Computed values

[HSE06 on r2SCAN+rVV10 geometries] Hf0.5Zr0.5O2:(Y,Ta) in the polar Pca2₁ phase, on 6.25% and 6.25% of cation sites respectively, ε_xx = ε_yy = +2% referred to the polar phase's (001) plane, this phase's own lowest-energy orientation, one SQS realization, Hf14Zr14Y2Ta2O64 (remark: not checked against measurements): energy relative to the polar orthorhombic Pca2_1 film = -11.2 meV per formula unit
[r2SCAN+rVV10] P21/c HfO2 with 6.25% of the cations replaced by Sc, charge-balanced by O vacancies at 1.56% site concentration, ε_xx = ε_yy = +3% referred to the polar phase's (111) plane, this phase's own lowest-energy orientation, one SQS realization, Hf30Sc2O63 (remark: not checked against measurements): energy relative to the polar orthorhombic Pca2_1 film = -49.5 meV per formula unit
[LDA] HfO2 + 6.25 at.% Sn (cation basis), orthorhombic Pbca, antipolar, ε_xx = ε_yy = 0% referred to the polar phase's (111) plane, this phase's own lowest-energy orientation, one SQS realization, Hf30Sn2O64 (remark: not checked against measurements): energy relative to the polar orthorhombic Pca2_1 film = -17.1 meV per formula unit
[r2SCAN+rVV10] polar o-Hf0.5Zr0.5O2 with 12.5% of the cations replaced by Gd and 3.12% of the O sites left vacant as compensation, ε_xx = ε_yy = +2% referred to the polar phase's (111) plane, this phase's own lowest-energy orientation, one SQS realization, Hf14Zr14Gd4O62 (remark: not checked against measurements; the polar phase is strongly distorted; the best-oriented polar phase is strongly distorted): energy relative to the polar orthorhombic Pca2_1 film = 0.0 meV per formula unit
[LDA] P21/c Hf0.5Zr0.5O2 with 3.12% of the cations replaced by Ba, charge-balanced by O vacancies at 1.56% site concentration, ε_xx = ε_yy = +2% referred to the polar phase's (111) plane, this phase's own lowest-energy orientation, one SQS realization, Zr16Hf15BaO63 (remark: not checked against measurements): energy relative to the polar orthorhombic Pca2_1 film = -10.2 meV per formula unit
[LDA] P42/nmc tetragonal Hf0.5Zr0.5O2, Sc on 12.5% of cation sites, compensating O vacancies on 3.12% of O sites, ε_xx = ε_yy = -2% referred to the polar phase's (001) plane, this phase's own lowest-energy orientation, one SQS realization, Hf14Zr14Sc4O62 (remark: the same calculation in r2SCAN+rVV10 missed its lab check; the polar phase is strongly distorted): energy relative to the polar orthorhombic Pca2_1 film = -28.2 meV per formula unit
[LDA] P42/nmc tetragonal Hf0.5Zr0.5O2, Sr on 3.12% of cation sites, compensating O vacancies on 1.56% of O sites, ε_xx = ε_yy = -3% referred to the polar phase's (001) plane, this phase's own lowest-energy orientation, one SQS realization, Zr16Hf15SrO63 (remark: the same calculation in r2SCAN+rVV10 missed its lab check): energy relative to the polar orthorhombic Pca2_1 film = -2.4 meV per formula unit
[GGA-PBEsol] Be:ZrO2 in the antipolar Pbca phase, 3.12 cation% Be, with compensating V_O on 1.56% of O sites, ε_xx = ε_yy = +2% referred to the polar phase's (001) plane, this phase's own lowest-energy orientation, one SQS realization, Zr31BeO63 (remark: not checked against measurements): energy relative to the polar orthorhombic Pca2_1 film = -17.0 meV per formula unit
[GGA-PBEsol] Hf0.5Zr0.5O2 with the antipolar Pbca structure, ε_xx = ε_yy = +1% referred to the polar phase's (101) plane, this phase's own lowest-energy orientation, one SQS realization, Hf16Zr16O64 (remark: not checked against measurements): energy relative to the polar orthorhombic Pca2_1 film = -10.2 meV per formula unit
[r2SCAN+rVV10] polar o-Hf0.5Zr0.5O2 with 3.12% of the cations replaced by Be and 1.56% of the O sites left vacant as compensation, ε_xx = ε_yy = +2% referred to the polar phase's (001) plane, this phase's own lowest-energy orientation, one SQS realization, Zr16Hf15BeO63 (remark: not checked against measurements): energy relative to the polar orthorhombic Pca2_1 film = -16.0 meV per formula unit
[r²SCAN] monoclinic (P21/c) HfO2 with Ce on 12.5% of the cation sites, clamped to the polar phase's (111) plane at 0% biaxial strain, in its own lowest orientation, one quasi-random Hf28Ce4O64 cell (remark: not checked against measurements; the monoclinic phase is strongly distorted): energy relative to the polar orthorhombic Pca2_1 film = 25.7 meV per formula unit
[r²SCAN] polar o-HfO2 with 12.5% of the cations replaced by Sc and 3.12% of the O sites left vacant as compensation, ε_xx = ε_yy = -2% referred to the polar phase's (111) plane, this phase's own lowest-energy orientation, one SQS realization, Hf28Sc4O62 (remark: not checked against measurements): energy relative to the polar orthorhombic Pca2_1 film = -1.2 meV per formula unit
[GGA-PBEsol] tetragonal (P42/nmc) HfO2 with La on 12.5% of the cation sites and compensating vacancies on 3.12% of the O sites, clamped to the polar phase's (111) plane at 0% biaxial strain, in its own lowest orientation, one quasi-random Hf28La4O62 cell (remark: the same calculation in r2SCAN+rVV10 missed its lab check; the tetragonal cell is distorted, and is tetragonal only on average; nearer to cubic than to tetragonal): energy relative to the polar orthorhombic Pca2_1 film = -16.7 meV per formula unit
[HSE06 on r2SCAN+rVV10 geometries] polar o-ZrO2 with 6.25% of the cations replaced by Ba and 3.12% of the O sites left vacant as compensation, ε_xx = ε_yy = +2% referred to the polar phase's (001) plane, this phase's own lowest-energy orientation, one SQS realization, Zr30Ba2O62 (remark: not checked against measurements): energy relative to the polar orthorhombic Pca2_1 film = -15.3 meV per formula unit
[r2SCAN+rVV10] HfO2:(Y,Nb) in the polar Pca2₁ phase, on 6.25% and 6.25% of cation sites respectively, ε_xx = ε_yy = 0% referred to the polar phase's (001) plane, this phase's own lowest-energy orientation, one SQS realization, Hf28Y2Nb2O64 (remark: not checked against measurements): energy relative to the polar orthorhombic Pca2_1 film = 0.0 meV per formula unit
[HSE06 on r2SCAN+rVV10 geometries] antipolar orthorhombic (Pbca) HfO2 with Sr on 6.25% of the cation sites and compensating vacancies on 3.12% of the O sites, clamped to the polar phase's (001) plane at -2% biaxial strain, in its own lowest orientation, one quasi-random Hf30Sr2O62 cell (remark: not checked against measurements): energy relative to the polar orthorhombic Pca2_1 film = -62.9 meV per formula unit
[GGA-PBEsol] polar o-phase (Pca21) Hf0.5Zr0.5O2 containing uncompensated O vacancies at a site concentration of 1.56%, ε_xx = ε_yy = 0% referred to the polar phase's (001) plane, this phase's own lowest-energy orientation, one SQS realization, Hf16Zr16O63 (remark: not checked against measurements): energy relative to the polar orthorhombic Pca2_1 film = 0.0 meV per formula unit
[HSE06 on r2SCAN+rVV10 geometries] P42/nmc tetragonal HfO2, Y on 12.5% of cation sites, compensating O vacancies on 3.12% of O sites, ε_xx = ε_yy = -2% referred to the polar phase's (001) plane, this phase's own lowest-energy orientation, one SQS realization, Hf28Y4O62 (remark: the same calculation in r2SCAN+rVV10 missed its lab check; the tetragonal cell is distorted, and is tetragonal only on average): energy relative to the polar orthorhombic Pca2_1 film = -16.7 meV per formula unit
[r2SCAN+rVV10] P42/nmc tetragonal HfO2, Mg on 6.25% of cation sites, compensating O vacancies on 3.12% of O sites, ε_xx = ε_yy = -2% referred to the polar phase's (001) plane, this phase's own lowest-energy orientation, one SQS realization, Hf30Mg2O62 (remark: this method missed its lab check; the tetragonal cell is distorted, and is tetragonal only on average): energy relative to the polar orthorhombic Pca2_1 film = 3.6 meV per formula unit
[HSE06 on r2SCAN+rVV10 geometries] P42/nmc tetragonal HfO2, La on 6.25% of cation sites, compensating O vacancies on 1.56% of O sites, ε_xx = ε_yy = -3% referred to the polar phase's (001) plane, this phase's own lowest-energy orientation, one SQS realization, Hf30La2O63 (remark: the same calculation in r2SCAN+rVV10 missed its lab check; the tetragonal cell is distorted, and is tetragonal only on average): energy relative to the polar orthorhombic Pca2_1 film = 23.0 meV per formula unit
[r2SCAN+rVV10] P42/nmc tetragonal ZrO2, Ga on 6.25% of cation sites, compensating O vacancies on 1.56% of O sites, ε_xx = ε_yy = -1% referred to the polar phase's (001) plane, this phase's own lowest-energy orientation, one SQS realization, Zr30Ga2O63 (remark: this method missed its lab check): energy relative to the polar orthorhombic Pca2_1 film = -6.1 meV per formula unit
[HSE06 on r2SCAN+rVV10 geometries] polar o-ZrO2 with 12.5% of the cations replaced by Y and 3.12% of the O sites left vacant as compensation, ε_xx = ε_yy = +2% referred to the polar phase's (001) plane, this phase's own lowest-energy orientation, one SQS realization, Zr28Y4O62 (remark: not checked against measurements; a more distorted form of the stress-free polar phase is lower): energy relative to the polar orthorhombic Pca2_1 film = -16.7 meV per formula unit
[r2SCAN+rVV10] P21/c HfO2 with 6.25% of the cations replaced by Lu, charge-balanced by O vacancies at 1.56% site concentration, ε_xx = ε_yy = 0% referred to the polar phase's (111) plane, this phase's own lowest-energy orientation, one SQS realization, Hf30Lu2O63 (remark: not checked against measurements; the monoclinic phase is strongly distorted): energy relative to the polar orthorhombic Pca2_1 film = 49.0 meV per formula unit
[GGA-PBEsol] monoclinic (P21/c) ZrO2 with Gd on 12.5% of the cation sites and compensating vacancies on 3.12% of the O sites, clamped to the polar phase's (111) plane at +2% biaxial strain, in its own lowest orientation, one quasi-random Zr28Gd4O62 cell (remark: not checked against measurements; the polar phase is strongly distorted; a more distorted form of the stress-free polar phase is lower): energy relative to the polar orthorhombic Pca2_1 film = -12.5 meV per formula unit